ωB97M-V//r2SCAN+rVV10 gives the reaction Sc(THF)* + THF(g) → Sc(THF)2* at a top Sc atom (originally bonded to 5 F) on ScF3(100) at its fivefold site (1.62 nm² cell) (remark: not checked against measurements; a state may be metastable; includes a rearrangement of the surface) a reaction energy ΔE for taking up the ligand of -0.09 eV. HSE06-D3(BJ)//r2SCAN+rVV10 gives the reaction Mg(SCH3)* + CH3SH(g) → Mg(SCH3)2* + H* (on O) at a top Mg atom (originally bonded to 5 O) on clean MgO(100) surface (in-plane supercell area: 1.41 nm2) (remark: not checked against measurements; a state may be metastable) a reaction energy ΔE for taking up the ligand of -0.41 eV. HSE06-D3(BJ)//r2SCAN+rVV10 gives the reaction Hf(CH3COO)3* + F* + CH3COOH(g) → Hf(CH3COO)4* + HF(g) at a top Hf atom (originally bonded to 6 F; already out on the surface, 6.3 Å from its lattice site) on fluorinated m-HfO2(-111) with 18.3 F/nm² (for a reconstructed variant of the surface, lateral cell area 1.31 nm²) (remark: not checked against measurements; crowded by its periodic images; includes a rearrangement of the surface; the surface has many rebuilt forms, and lower ones may exist; the surface is metastable, as it has a lower form) a reaction energy ΔE for taking up the ligand of -0.23 eV. RPBE//r2SCAN+rVV10 predicts that the reaction Ti(dmae)2* + Hdmae(g) → Ti(dmae)3* + H* (on O) (dmae = 2-dimethylaminoethoxide) at a top Ti atom (originally bonded to 5 O) on bare anatase TiO2(101) (1.55 nm² cell) (remark: not checked against measurements; a state may be metastable; crowded by its periodic images) has a reaction energy ΔE for taking up the ligand of 1.31 eV. RPBE//r2SCAN+rVV10 gives the reaction HfBr3* + F* + SiBr4(g) → HfBr4* + SiFBr3(g) at the added Hf atom (originally bonded to 6 F) on HfF4(100) with one added HfF4 unit (1.52 nm² cell) (remark: not checked against measurements; a state may be metastable) a reaction energy ΔE for taking up the ligand of -0.41 eV. ωB97M-V//r2SCAN+rVV10 predicts that the reaction Mg(SCH3)* + Cl* + CH3SH(g) → Mg(SCH3)2* + HCl(g) at a top Mg atom (originally bonded to 5 Cl) on (10-14)-oriented MgCl2 surface (in-plane supercell area: 1.56 nm2) (remark: not checked against measurements) has a reaction energy ΔE for taking up the ligand of 0.67 eV. HSE06-D3(BJ)//r2SCAN+rVV10 gives the reaction Al(CF3COO)* + F* + CF3COOH(g) → Al(CF3COO)2* + HF(g) at a top Al atom (originally bonded to 3 F and 3 O) on fluorinated alpha-Al2O3(0001), 10.2 F/nm² (for a reconstructed variant of the surface, lateral cell area 1.37 nm²) (remark: not checked against measurements; the surface has many rebuilt forms, and lower ones may exist) a reaction energy ΔE for taking up the ligand of -0.29 eV. ωB97M-V//r2SCAN+rVV10 predicts that the reaction Ga(OCH3)2* + F* + Si(CH3)3(OCH3)(g) → Ga(OCH3)3* + SiF(CH3)3(g) at a top Ga atom (originally bonded to 6 F) on hexacoordinate site on the (01-12) face of GaF3 (in-plane supercell area: 2.01 nm2) (remark: not checked against measurements; a state may be metastable) has a reaction energy ΔE for taking up the ligand of -0.20 eV. RPBE//r2SCAN+rVV10 gives the reaction Ge(acac)3* + Hacac(g) → Ge(acac)4* + H* (on O) at a top Ge atom (originally bonded to 5 O) on bare rutile-phase GeO2(110) slab (in-plane supercell area: 1.43 nm2) (remark: not checked against measurements; crowded by its periodic images; sensitive to the slab's thickness) a reaction energy ΔE for taking up the ligand of 1.90 eV. rev-vdW-DF2//r2SCAN+rVV10 gives the reaction Al* + F* + HCOOH(g) → Al(HCOO)* + HF(g) at a top Al atom (originally bonded to 3 N and 3 F) on (0001) surface of AlN with an F : top-Al ratio of 3 : 4 (in-plane supercell area: 1.33 nm2) (remark: not checked against measurements; the polar slab has an unscreened field) a reaction energy ΔE for taking up the ligand of -1.31 eV. HSE06-D3(BJ)//r2SCAN+rVV10 predicts that the reaction Ni(NMe2)* + F* + Ga(NMe2)3(g) → Ni(NMe2)2* + GaF(NMe2)2(g) at a top Ni atom (originally bonded to 5 F) on (110)-oriented NiF2 surface (in-plane supercell area: 1.20 nm2) (remark: not checked against measurements) has a reaction energy ΔE for taking up the ligand of 0.74 eV. HSE06-D3(BJ)//r2SCAN+rVV10 gives the reaction SrBr* + F* + SiBr4(g) → SrBr2* + SiFBr3(g) at a top Sr atom (originally bonded to 7 F) on SrF2(111) (1.29 nm² cell) (remark: not checked against measurements; a state may be metastable) a reaction energy ΔE for taking up the ligand of -0.77 eV.